RPBE + Boltzmann transport run on hcp Mg (P63/mmc, no. 194) finished: electron mean free path λ along a at 295 K, from the ρλ product and the phonon-limited resistivity = 23.3 nm, c-axis electron mean free path at 295 K, ρλ/ρph = 25.1 nm, current-weighted electron mean free path along the a axis at 295 K = 24.7 nm, current-weighted average electronic mean free path in the c direction at 295 K = 26.1 nm
PBEsol run on antipolar orthorhombic (Pbca) ZrO2 with Y on 6.25% of the cation sites, compensating vacancies on 1.56% of the O sites and uncompensated vacancies on 1.56% of the O sites, stress-free, one quasi-random Zr30Y2O62 cell (remark: not checked against measurements) finished: shortest edge length of the pseudo-cubic unit cell = 5.036 Å, middle pseudocubic lattice parameter = 5.090 Å, largest of the three pseudocubic cell lengths = 5.254 Å
ωB97M-V//ωB97X-D3(BJ) run on the gas-phase reaction Al(CH3CH(CH3)O)(CH3)2 + Si(NH2)4 → Al(CH3)2(NH2) + Si(NH2)3(OCH(CH3)2), second reactant: a molecular model of an amino group; surface modeled: silicon nitride (remark: not checked against measurements; the pair has a much lower bound form, so the molecule may stay on the site instead) finished: enthalpy of reaction at 298 K = -4.4 kJ/mol, reaction Gibbs energy ΔrG at 100 °C and 1 bar = -5.6 kJ/mol, reaction Gibbs energy ΔrG at 200 °C and 1 bar = -6.1 kJ/mol, reaction Gibbs energy ΔrG at 300 °C and 1 bar = -6.7 kJ/mol, reaction Gibbs energy ΔrG at 400 °C and 1 bar = -7.3 kJ/mol
PBEsol run on substitutional Si on Ti sites at the (101) twin boundary in C54 TiSi2, 1.24 solute atoms per nm², with a the shortest axis and c the longest (remark: not checked against measurements) finished: most-stable-site segregation energy, bulk TiSi2 same-site reference, negative when bound = -0.48 eV
r2SCAN + Boltzmann transport run on TiPt8 (I4/mmm, no. 139) (remark: this method missed its lab check) finished: a-axis phonon-limited resistivity at 373 K = 16.2 uOhm cm, ρph along the c axis at 373 K = 14.3 uOhm cm, ρph,avg at 373 K (average over directions) = 15.5 uOhm cm
a mean-field microkinetic model on RPBE//rev-vdW-DF2 (worse than guessing on published processes) run on deposition of rhodium on Rh(111) by thermal ALD cycles of Rh(CF3COCHCOCF3)(CO)2/H2O, doses: 10 Pa for 2 s then 100 Pa for 10 s, with 5 s purges, hfac: hexafluoroacetylacetonate (remark: this model missed its lab check; the model has no sink for the precursor's carbon, so any that stays limits growth; no growth of Rh, with solid C favoured; that may be false, as this functional puts deposition too far uphill) finished: net areal density of Rh atoms added per cycle at 100 °C = 0.00 atoms/nm²
r2SCAN+rVV10 run on one Sc atom on free-standing graphene with a single C vacancy, where it lands (remark: this method missed its lab check) finished: atom–sheet distance, measured from the sheet's mid-plane = 1.59 Å
HSE06 run on tetragonal PbTiO3 (P4mm, no. 99), H_{i} defect (remark: a lower state may be missing; a charge may not be stable) finished: ZPL energy for hole capture by the 0 charge state = 2.77 eV, lattice reorganization energy λ (h⁺ capture, initial q = 0) = 0.92 eV, mean phonon energy Eph for capture of a hole by the 0 charge state = 80 meV, lower-bound Huang-Rhys factor for capture of a hole by the defect with charge 0 = 11.5, classical barrier for nonradiative hole capture in charge state 0 = 0.92 eV, luminescence band maximum for radiative capture of a hole by the defect with charge 0 = 1.84 eV